{"compound": "H interstitial near where pseudomorphic Al₀.₅Ga₀.₅N meets the (0001) face of GaN", "system": "6.3 Å into the Al0.5Ga0.5N from interface 1, the Ga face, (0001), of GaN against Al0.5Ga0.5N, bonded to 1 Ga + 1 N at charge +1, bonded to 1 Al + 2 Ga at charge -1, Fermi level at the VBM of GaN, against H2 molecules", "method": "HISS", "remark": "one site in one model; the H stays a proton, with its electrons on the stack's own atoms; not checked against measurements", "formation energy for a defect charge of 0 [eV]": 2.98}
{"compound": "Ni(cyclo[C(CHCH3)CHCHCHCH]) adsorbed on Ni/Si-terminated NiSi(010) (axes b < a < c)", "method": "rev-vdW-DF2", "remark": "this method missed its lab check; a bond is so stretched that an adsorbate may be little more than its pieces", "formation energy E_f with respect to solid nickel and gaseous CH₄ and H₂ [eV]": 5.06}
{"compound": "interstitial H near the interfaces of the Si(001)/SiO₂/Hf₀.₅Zr₀.₅O₂ stack", "system": "3.1 Å into the amorphous Hf0.5Zr0.5O2 from interface 2, the first interface of SiO2 with Hf0.5Zr0.5O2, bonded to 1 O at charge +1, bonded to 2 Hf + 1 Zr at charge -1, Fermi level at the VBM of Si, against H2 molecules", "method": "r²SCAN", "remark": "one site in one model; the H stays a proton, with its electrons on the stack's own atoms; not checked against measurements", "formation energy for a defect charge of 0 [eV]": 0.86}
{"compound": "interstitial H near the interface of amorphous HfO2 on amorphous In2O3", "system": "3.4 Å into the amorphous HfO2 from interface 1, bonded to 1 O at charge +1, bonded to 2 Hf at charge -1, Fermi level at the VBM of amorphous In2O3, against H2 molecules", "method": "HSE06", "remark": "one site in one model; not converged with the cell's size; its depth differs with its charge; not checked against measurements", "formation energy for a defect charge of -1 [eV]": 3.12}
{"compound": "interstitial O₂ in amorphous Ga-Zn-O (Ga:Zn = 1:2)", "system": "mean over sites beside voids, Fermi level at the conduction band minimum, against O2 gas", "method": "HSE06", "remark": "a learned potential made the glass; not checked against measurements, and a related check on crystals missed; without dispersion", "energy of formation for charge state 0 [eV]": 0.52, "energy of formation for charge state -1 [eV]": -0.22, "energy of formation for charge state -2 [eV]": -0.89}
{"compound": "atomic H adsorbate on Si-terminated t-WSi₂(112) with 12.1 preadsorbed Si/nm²", "system": "1.24 nm² cell", "method": "optB88-vdW//rev-vdW-DF2", "remark": "the same calculation in rev-vdW-DF2 missed its lab check on clean surfaces; the surface itself rearranges", "E_form (ref. H₂(g)) [eV]": -0.28, "ΔΔE_ads vs. clean surface (positive = weaker binding) [eV]": 0.30}
{"compound": "interstitial O₂ in amorphous In-Ga-O (In:Ga = 1:5)", "system": "at a site beside a void where it rests at charge 0 as a triplet O2 molecule, with O bonded to In at 2.55 Å, and O bonded to no metal, Fermi level at the conduction band minimum, against O2 gas", "method": "HISS", "remark": "a learned potential made the glass; not checked against measurements, and a related check on crystals missed; without dispersion; one site in one model", "energy of formation for charge state -1 [eV]": -0.21, "energy of formation for charge state -2 [eV]": -1.44}
{"compound": "Zr(cyclo[CCHCHCHCH])(N(CH3)2)3 adsorbed on Al-terminated D023-ZrAl3(110)", "method": "RPBE//rev-vdW-DF2", "remark": "the same calculation in rev-vdW-DF2 missed its lab check", "formation energy w.r.t. Zr(s) + CH₄(g) + NH₃(g) + H₂(g) [eV]": 11.69}
{"compound": "Pt(111) with adsorbed SiH₂CH₃", "method": "r²SCAN+rVV10//rev-vdW-DF2", "remark": "the same calculation in rev-vdW-DF2 missed its lab check", "formation energy referenced to gas-phase CH₄, SiH₄ and H₂ [eV]": -1.32}
{"compound": "HCO adsorbed on Rh(211) precovered with 2.8 CH2CHCH2 per nm²", "system": "1.07 nm² cell", "method": "rev-vdW-DF2", "remark": "this method missed its lab check on clean surfaces; an adsorbed state may be short-lived", "formation energy referenced to gas-phase CH₄, H₂O and H₂ [eV]": 1.22, "ΔΔE_ads vs. clean surface (positive = weaker binding) [eV]": 0.22}
{"compound": "near-interface N vacancy in SiO₂/GaN(1-100)", "system": "0.5 Å into the GaN from interface 1, at a site bonded to 3 Ga + 1 Si, Fermi level at the VBM of GaN, against N2 molecules", "method": "r²SCAN", "remark": "one site in one model; includes a wider rearrangement of the stack; not checked against measurements", "formation energy for a defect charge of +2 [eV]": 0.86, "formation energy for a defect charge of +1 [eV]": 1.68}
{"compound": "adsorbed atomic H on Al/Ni-terminated, (110)-oriented NiAl predosed with I to a coverage of 7.5 × 10¹⁴ atoms/cm²", "system": "0.94 nm² cell", "method": "rev-vdW-DF2", "remark": "this method missed its lab check on clean surfaces", "E_form (ref. H₂(g)) [eV]": 0.00, "ΔΔE_ads vs. clean surface (positive = weaker binding) [eV]": 0.30}
{"compound": "near-interface V_Al in a pseudomorphic Al₀.₂₅Ga₀.₇₅N/GaN(0001) heterostructure", "system": "1.6 Å into the Al0.25Ga0.75N from interface 1, the Ga face, (0001), of GaN against Al0.25Ga0.75N, at a site bonded to 4 N, Fermi level at the VBM of GaN, against fcc Al", "method": "r²SCAN", "remark": "one site in one model; not checked against measurements", "formation energy for a defect charge of 0 [eV]": 9.35, "formation energy for a defect charge of -1 [eV]": 10.32, "formation energy for a defect charge of -2 [eV]": 11.66, "formation energy for a defect charge of -3 [eV]": 13.32}
{"compound": "NH₂NH on Ru(0001) + 3.1 Me-amd/nm² precoverage", "system": "1.59 nm² cell, Me-amd: N,N'-dimethylacetamidinate", "method": "optB88-vdW//rev-vdW-DF2", "remark": "the same calculation in rev-vdW-DF2 missed its lab check on clean surfaces", "ΔE_form (ref. NH₃(g) and H₂(g)) [eV]": 0.93}
{"compound": "Si on C's site near the interface of nitrided SiO2 on the polar faces of 4H-SiC", "system": "0.4 Å into the 4H-SiC from interface 2, the C face, (000-1), of 4H-SiC against nitrided SiO2, at a site bonded to 1 O + 3 Si, Fermi level at the VBM of 4H-SiC, against Si and graphite", "method": "r²SCAN", "remark": "one site in one model; includes a wider rearrangement of the stack; not converged with the cell's size; not checked against measurements", "formation energy for a defect charge of +2 [eV]": 0.98}
{"compound": "Ga vacancy (V_Ga) near the heterojunction of pseudomorphic In₀.₅Ga₀.₅As with InP(001)", "system": "2.3 Å into the In0.5Ga0.5As from interface 1, at a site bonded to 4 As, Fermi level at the VBM of In0.5Ga0.5As, against α-Ga", "method": "HISS", "remark": "one site in one model; a hybrid's energy for a metal is a doubtful reference; not checked against measurements", "formation energy for a defect charge of -2 [eV]": 5.12, "formation energy for a defect charge of -3 [eV]": 5.83}
{"compound": "H adatom on C-precovered, Al-terminated Al₃Ti(110) (10.7 C/nm²)", "system": "1.4 nm² cell", "method": "r²SCAN+rVV10//rev-vdW-DF2", "remark": "the same calculation in rev-vdW-DF2 missed its lab check on clean surfaces; the surface itself rearranges; the layer rearranges into a lower form than its reference; the layer has a lower arrangement that the search missed; may include a further rebuilding of the surface", "E_form (ref. H₂(g)) [eV]": -0.81, "ΔΔE_ads vs. clean surface (positive = weaker binding) [eV]": -0.63}
{"compound": "SiH3 adsorbed on Si-terminated MnP-type RhSi(011) (axes b < a < c) precovered with 4.4 PF3 per nm²", "system": "1.58 nm² cell", "method": "r²SCAN+rVV10//rev-vdW-DF2", "remark": "the same calculation in rev-vdW-DF2 missed its lab check on clean surfaces", "ΔE_form (ref. SiH₄(g) and H₂(g)) [eV]": -0.61}
{"compound": "SiH₂I adsorbed at 5.7 I nm⁻² precoverage on the Ni-terminated δ-Ni₂Si(100) surface (axes b<a<c)", "system": "1.05 nm² cell", "method": "RPBE//rev-vdW-DF2", "remark": "the same calculation in rev-vdW-DF2 missed its lab check on clean surfaces; an adsorbed state may be short-lived", "formation energy referenced to gas-phase SiH₄, HI and H₂ [eV]": 0.16}
{"compound": "H adatom on Nb-precovered, Si-terminated NbSi₂(10-12) (16.9 Nb/nm²)", "system": "1.53 nm² cell", "method": "optB88-vdW//rev-vdW-DF2", "remark": "the same calculation in rev-vdW-DF2 missed its lab check on clean surfaces; the surface itself rearranges; the layer rearranges into a lower form than its reference; an adsorbed state may be short-lived; the layer is metastable", "E_form (ref. H₂(g)) [eV]": -0.90, "ΔΔE_ads vs. clean surface (positive = weaker binding) [eV]": -0.47}
{"compound": "H_i in the interfacial region of GeO₂ on Ge(001)", "system": "5.0 Å into the amorphous GeO2 from interface 1, bonded to 1 O at charge +1, bonded to 1 O at charge -1, Fermi level at the VBM of Ge, against H2 molecules", "method": "HISS", "remark": "one site in one model; the H stays a proton, with its electrons on the stack's own atoms; not converged with the cell's size; not checked against measurements", "formation energy for a defect charge of 0 [eV]": 0.37}
{"compound": "CH₃CHCHC on Al/Ru-terminated RuAl(110)", "method": "optB88-vdW//rev-vdW-DF2", "remark": "the same calculation in rev-vdW-DF2 missed its lab check", "ΔE_form (ref. CH₄(g) and H₂(g)) [eV]": 3.18}
{"compound": "fluorine interstitial close to the amorphous HfO₂/amorphous InGaZn₄O₇ interface", "system": "6.1 Å into the amorphous InGaZn4O7 from interface 1, bonded to 1 In + 1 Zn at charge -1, Fermi level at the VBM of amorphous InGaZn4O7, against F2 molecules", "method": "r²SCAN", "remark": "one site in one model; not checked against measurements", "formation energy for a defect charge of -1 [eV]": -1.33}
{"compound": "atomic H coadsorbed with 9.1 preadsorbed O atoms per nm² on Ir(211)", "system": "1.09 nm² cell", "method": "optB88-vdW//rev-vdW-DF2", "remark": "the same calculation in rev-vdW-DF2 missed its lab check on clean surfaces; the layer rearranges into a lower form than its reference; the search may have missed a lower arrangement of the layer", "E_form (ref. H₂(g)) [eV]": -0.35, "ΔΔE_ads vs. clean surface (positive = weaker binding) [eV]": 0.37}